At the PW91 level, Li2Sb2SeS3 (Pm, monoclinic) (remark: doubtful: the cell and its end members may not have kept one structure) shows a ΔE_mix vs. P21/m LiSbS2 and P21/m LiSbSe2 of 10.67 meV/atom.